Computed values

| formula | method | remark | harmonic formation enthalpy at 298 K [eV atom⁻¹] |
|---|---|---|---|
| Cr3Si-type Mo3Al | rev-vdW-DF2 | - | -0.229 |
| Fe2P-type Pd2Si | RPBE//rev-vdW-DF2 | counts from a falsely ferromagnetic state of an element | -0.667 |